According to r²SCAN+U, hexagonal YFeO3 in #185 (remark: the magnetic order is undecided) has a net magnetic moment of 0.00 μB per atom.
At the optB86b-vdW level, hexagonal TaI3Br2 in #194 shows a net magnetic moment of 0.00 μB per atom.
At the DFT (r2SCAN) level, triclinic Cs2Be2(SO4)3 in #1 shows a net magnetic moment of 0.00 μB per atom.
At the DFT (r2SCAN) level, KAgReCl6 in P42/mmc shows a net magnetic moment of 0.00 μB per atom.
At the DFT (r2SCAN) level, orthorhombic Nb2V4ZnAl in #47 shows a net magnetic moment of 0.00 μB per atom.
According to DFT (r2SCAN), Tl2HgZnF6 in R-3 has a net magnetic moment of 0.00 μB per atom.
According to r²SCAN+U, rhombohedral CuFeCl6 in #146 has a net magnetic moment of 0.00 μB per atom.
At the DFT (r2SCAN) level, trigonal SrSn2N2 in #164 shows a net magnetic moment of 0.00 μB per atom.
According to r²SCAN+rVV10, hexagonal NaNb3Se6 in #189 has a net magnetic moment of 0.00 μB per atom.
At the DFT (r2SCAN) level, CuSi2N3 in Imm2 shows a net magnetic moment of 0.00 μB per atom.
At the r²SCAN+U level, monoclinic Mg2Mn3Fe7O16 in #8 shows a net magnetic moment of 0.46 μB per atom.
According to DFT (PBE), tetragonal USbS in #139 has a net magnetic moment of 0.00 μB per atom.
At the r²SCAN+rVV10 level, tetragonal V2Ru in #139 shows a net magnetic moment of 0.00 μB per atom.
According to DFT (r2SCAN), orthorhombic TaCo2IrH in #51 has a net magnetic moment of 0.19 μB per atom.
At the DFT (PBE) level, rhombohedral Sc2Fe4Co7 in #166 shows a net magnetic moment of 1.49 μB per atom.
According to r²SCAN+D4, PCl3 in Pnma has a net magnetic moment of 0.00 μB per atom.
According to DFT (r2SCAN), hexagonal MgFeNi2B2 in #171 has a net magnetic moment of 0.00 μB per atom.
According to DFT (r2SCAN), tetragonal Hf2Au in #139 has a net magnetic moment of 0.00 μB per atom.
According to PBE0, LiBaCl3 in R-3c has a net magnetic moment of 0.00 μB per atom.
At the DFT (r2SCAN) level, monoclinic YScCl3 in #12 shows a net magnetic moment of 0.00 μB per atom.
At the DFT (r2SCAN) level, ScNbGe in P4/nmm (remark: the magnetic order is undecided) shows a net magnetic moment of 0.20 μB per atom.
At the DFT (PBE) level, cubic UCo in #199 shows a net magnetic moment of 0.00 μB per atom.
At the DFT (r2SCAN) level, cubic RbKPd in #216 shows a net magnetic moment of 0.00 μB per atom.
At the r²SCAN+D4 level, (SBrF2)(BF4) in P21/m shows a net magnetic moment of 0.00 μB per atom.